Computed values

At the HSE level, Cs2K3ClI4 [Immm] (remark: doubtful: the cell and its end members may not have kept one structure) shows an enthalpy of mixing ΔH_mix from the Immm end members Cs5ClI4 and K5ClI4 of 12.99 meV per atom.